| compound | space group | system | method | remark | result |
|---|---|---|---|---|---|
| amorphous indium gallium zinc oxide with an atomic ratio of In:Ga:Zn = 4:1:1 | - | Ga atom (with a share of the trapped electrons; neighbours O at 1.88, 1.89 and 1.90 Å; nearest metal In at 2.73 Å; 1.61 Å from the defect) at an O vacancy (charge 0; the missing O was bonded to 2 In and 1 Ga; nearest metals Ga at 1.6 Å, In at 1.8 Å, In at 2.5 Å, In at 3.3 Å and In at 3.5 Å) | r2SCAN ΔSCF | not checked against measurements; a learned potential made the glass | Ga 2p XPS binding energy shift vs. the mean over Ga atoms in the defect-free film -0.44 eV |
| NH₂-functionalized Si(100)-(2×1) with one NH₂/H pair on each dimer, identically oriented throughout the row | - | reaction N-H* + SiH2(NEt2)2 → N-SiH2(NEt2)* + HNEt2 (first ligand exchange), 1.18 nm² cell | r2SCAN+rVV10 | - | reaction-induced change in the cell's outward surface dipole, with any gaseous byproduct removed, relative to the surface before the step -0.09 e Å |
| α-aluminum oxide | - | zirconium-hydrogen pair (Zr(Al)–Hᵢ), charge +1, spin 1/2, about C1 symmetry, nucleus: O with 4 Al at 1.88 to 1.99 Å and 1 H at 2.15 Å, 2.15 Å from the atom with the most spin | HSE06 hybrid DFT | this charge is never the stable one | spin-up minus spin-down p occupation in the atom's PAW sphere 0.026 electrons |
| amorphous indium gallium zinc oxide with an atomic ratio of In:Ga:Zn = 3:1:1 | - | In atom (bonded to 5 O and 1 H; to 5 O without the defect; 2.03 Å from the defect) at interstitial H (charge -1; as H on metal; nearest metals In at 1.8 Å, In at 2.0 Å, Ga at 3.2 Å, Zn at 3.3 Å and Ga at 3.5 Å) | r2SCAN meta-GGA | such values missed their lab check, which had only other elements; a learned potential made the glass; usually not the lowest form at this charge | ¹¹⁵In quadrupole coupling C_Q (eQV_zz/h) -110 MHz; electric-field-gradient (EFG) asymmetry η 0.61 |
| a bilayer of SnSSe (Se-Sn-S from the bottom) on SnS2 in AbC AcB stacking | - | sites lettered from the bottom, anions in capitals, strained to a common lattice | HSE06-D3(BJ) on r2SCAN+rVV10 geometries | not checked against measurements | electrostatic potential jump from the vacuum below to the vacuum above -278.2 mV |
| δ-ZnCl₂ (100) slab | - | reaction Zn* + 2 Cl* + 2 Htfac(g) → Zn vacancy + Zn(tfac)2(g) + 2 HCl(g) (tfac = trifluoroacetylacetonate) at a top Zn atom (originally bonded to 4 Cl), 1.82 nm² cell | r2SCAN+rVV10 | this method missed its lab check on which materials etch | overall reaction energy, normalised to the number of atoms removed 2.73 eV |
| boron substituted on an Si site at the coincidence interface of tetragonal WSi₂(110) with Si-terminated 3C-polytype SiC(111) | - | substituting on the most compressed Si site, one solute atom per 0.71 nm², matched at 4:9 surface cells, rotated by 0.2°, SiC strained by -1.7% and -2.5% | r2SCAN meta-GGA | not checked against measurements; an idealized interface, with no sites tried inside the SiC | segregation energy from substitutional solution in the WSi₂ bulk (negative when the solute is bound) 0.27 eV |
| wurtzite AlN | P63mc | C on N's site next to Zn on Al's site, charge -1, spin 1/2, about C3v symmetry, nucleus: Al with 4 N at 1.86 to 1.90 Å, 4.89 Å from the atom with the most spin, mean of 3 alike | HSE06 hybrid DFT | the isotropic part lacks core polarization | ²⁷Al principal hyperfine constant A_ii (smallest in magnitude) 3.25 MHz; intermediate-magnitude principal component of A(²⁷Al) 3.49 MHz; ²⁷Al principal hyperfine constant A_ii (largest in magnitude) 5.77 MHz |
| ordered Hf₀.₅Zr₀.₅O₂ | Pc, No. 7 | carbon-silicon pair (C(O)–Si(Hf)), polar orthorhombic phase, Hf and Zr in alternate (001) planes, charge -1, spin 1/2, on the O site with 2 Hf and 2 Zr at a mean 2.19 Å, about C1 symmetry, nucleus: O with 2 Hf at 2.07 to 2.12 Å and 1 Zr at 2.14 Å, 4.39 Å from the atom with the most spin | HSE06 hybrid DFT | this charge is never the stable one | spin-up minus spin-down p occupation in the atom's PAW sphere 0.011 electrons |
| O interstitial near the amorphous HfO₂/amorphous InGa₃Zn₂O₈ interface | - | 4.1 Å into the amorphous HfO2 from interface 2, bonded to 2 Hf + 1 O at charge 0, bonded to 5 Hf at charge -2 | TASK | one site in one model; not converged with the cell's size; its depth differs with its charge; the same calculation in HSE06 missed its lab check | thermodynamic charge-state transition energy (0/-2) measured from the valence band top of amorphous InGa₃Zn₂O₈ 0.71 eV |
| cleavage of the Ge–Si bond by aqueous OH⁻ in the GeH₂F-SiH₃ cluster model of SiGe | - | 3 further explicit waters, etchant at 1 mol/L, associative path | LC-ωPBE-D3(BJ)/SMD//B3LYP-D4 | this method missed its lab check | ΔG_RC relative to isolated reactants (T = 25 °C) 33.9 kJ/mol; ΔG(INT1, adduct) at 25 °C relative to separated reactants -4.6 kJ/mol; second-intermediate free energy referenced to the free reactants (bond broken, entering group bonded to the centre, 25 °C) 91.0 kJ/mol; Gibbs free energy of intermediate 3 (bond cleaved, new group on the central atom) relative to the separated reactants at 25 °C 96.1 kJ/mol; TS4 Gibbs energy ΔG referenced to the separate reactants at 25 °C (transfer of hydrogen) 96.8 kJ/mol; free energy of the product complex with respect to the isolated reactants at 25 °C -18.8 kJ/mol |
| O vacancy decorated with 2 H atoms near the amorphous La₂O₃/amorphous HfO₂ interface | - | 0.5 Å into the amorphous HfO2 from interface 1 | HSE06 hybrid DFT | one site in one model; this method missed its lab check | A_iso(139La) of the atom with the highest spin population, q = -1 257.4 MHz |
| β-Si3N4(10-10) with 4.5 NH2 and 4.5 NH per nm², after adsorbing 3.0 HF per nm² | - | 1.32 nm² cell | HSE06//r2SCAN+rVV10 | - | E_HOMO of the slab's top half (vs. vacuum level) -5.29 eV; lowest empty level of the top half of the slab, measured from vacuum -0.72 eV |
| amorphous SiO₂ slab bearing 4.1 OH per square nanometer of surface | - | band of the Hf-O stretch of O bonded to C and Hf (mixed with the O-C stretch of CH3 bonded to O; one mode per cell) at the reacting site after the step O-H* + O-Hf(OMe)3* → (O)2Hf(OMe)2* + MeOH (earlier: Hf(OMe)4 monomer binds at O-H and loses OMe as MeOH), 1.5 nm² cell | rev-vdW-DF2 | not checked against measurements; one small patch, and a learned potential made the glass; the product may have lower forms | out-of-plane IR intensity per cell 41 km/mol |
| ordered Ga₀.₂₅Al₀.₇₅P | P4̄3m, No. 215 | substitutional hydrogen on the phosphorus site, an ordered alloy | DD-RSH-CAM | a charge may not be stable | minimum stable charge q_min -2 e |
| cubic diamond (carbon) | - | boron–vacancy pair (B(C)–V(C)), net spin 2 μB at charge -1 and 1 μB at charge -2 | r2SCAN meta-GGA | the pair isn't bound at some charges; such values missed their lab check | Franck–Condon relaxation energy in charge state -1 after a vertical transition from charge state -2 0.17 eV; Huang–Rhys factor in charge state -1, starting from the geometry of charge state -2 2.5; effective vibrational energy ħΩ of the charge -1 state along the -1/-2 configuration coordinate 67 meV; Franck–Condon relaxation energy in charge state -2 after a vertical transition from charge state -1 0.15 eV; Huang–Rhys factor in charge state -2, starting from the geometry of charge state -1 2.4; effective vibrational energy ħΩ of the charge -2 state along the -1/-2 configuration coordinate 61 meV |
| one As atom filling a single Zr vacancy 1.1 Å beneath the Si-terminated (021) facet of ZrSi₂ | - | axes c < a < b, As relaxes off the site | BEEF-vdW on rescaled rev-vdW-DF2 geometries | the same calculation in rev-vdW-DF2 missed its lab check on pure metals; metastable, as a structure with a displaced host atom lies lower | energy change on replacing one zirconium atom with arsenic drawn from gaseous AsH₃ less 3/2 H₂, the removed atom going to solid zirconium 2.67 eV |
| MgZnSe2 | P-4m2 | Zr on Zn's site, an ordered alloy | r2SCAN+rVV10 with HSE06 band edges | less sure for a partly filled d or f shell; the host's gap may be too narrow | double donor level (+2/+1) above E_v 1.58 eV; double donor level (+2/+1) below E_c 1.37 eV; donor level (+1/0) above E_v 2.60 eV; donor level (+1/0) below E_c 0.35 eV |
| adsorbed H₂ on the Al/Cu-terminated (001) facet of the η2 phase of CuAl (lattice parameters a > c > b) | - | - | rev-vdW-DF2 | - | H-H bond length of the adsorbed species 0.75 angstrom |
| Sb substituting for Si at the coincidence interface of Pnma NiSi(010) with Ta-terminated WC-type TaN(0001) | - | one solute atom per 1.42 nm², matched at 5:19 surface cells, rotated by 7.4°, TaN strained by 3.5% and -3% | r2SCAN meta-GGA | not checked against measurements; an idealized interface, with no sites tried inside the TaN | min E_seg vs. substitutional solute in bulk NiSi (E_seg < 0: segregation favored) -0.42 eV |
| monoclinic hafnia | - | barium-tantalum pair (Ba(Hf)–Ta(Hf)), in its lowest form at each charge | HSE06 hybrid DFT | the spin is unsure; the pair may not be bound; the supercell may bias an open shell's anisotropy; it may have changed its form; not checked against measurements | (-2/-3) charge transition level above the VBM at -2% biaxial strain in the (001) plane 5.641 eV |
| shorted Hf₀.₅Zr₀.₅O₂-based FeCAP (Pca21 phase, (111) orientation) with Rh(111) electrodes | - | 6 cation planes thick, ordered alloy, fcc Rh strained to fit the film, abrupt single-domain model, polarization counted from cubic fluorite, with 1/2 O added and 1/2 H added for each outermost cation at its top interface, polarized toward the top interface | LDA on r2SCAN+rVV10 geometries | the same calculation in HSE06 missed its lab check | electron barrier Φ_e at the interface with negative bound polarization charge 1.81 eV; E_C − E_F at the interface that the polarisation points towards 2.18 eV; depth of the valence-band maximum below the electrode Fermi level (P away from the interface) 2.16 eV; hole barrier height for polarization directed toward the interface 1.79 eV |
| tantalum mononitride (TaN) | P6̄2m, No. 189 | interstitial helium (Heᵢ) diffusion, at the highest saddle for diffusion in three dimensions, He next to 2 Ta and 2 N | r2SCAN meta-GGA | - | q_Bader(He) -0.12 e; V_Bader(He) 3.2 Å^3 |
| GaF3(01-12) at its fivefold site | - | reaction GaBr2* + F* + HBr(g) → GaBr3* + HF(g) at a top Ga atom (originally bonded to 5 F), 2.01 nm² cell | ωB97M-V//r2SCAN+rVV10 | not checked against measurements; a state may be metastable | reaction energy of the ligand's uptake 0.78 eV |